Hf0.5Zr0.5O2 with the monoclinic P21/c crystal structure, coherent with the (011) plane of the polar phase at +1% biaxial strain, in its own most stable orientation, one SQS supercell (Hf16Zr16O64)
functional: r2SCAN+rVV10
average bond length of Hf: 2.119 Å